DFT results

r²SCAN run on Ca/CdSe(0001) stack finished: interfacial energy γ = -4.30 J/m²
r²SCAN run on La5Si3 on Si(001), with segregated S finished: interfacial energy γ = -0.62 J/m²